Computed values

ordered Sc$_{0.875}$Ga$_{0.125}$N in Cmmm by PET-OMat-S (machine-learned potential) → V/N 11 Å³/atom
CuSiP2 in I-42d by PET-MAD-S 1.6 (machine-learned potential) → V/N 18 Å³/atom